DFT results

Compound	Symmetry	System	Theory	Result
TiCo$_2$Al	P4/mmm	-	DFT (PBE)	mean atomic volume 12.5 Å^3/atom
InAlGaN$_3$	Pmm2	2 + 2 superlattice	DFT (PBE)	electron effective mass m* 0.15 m_0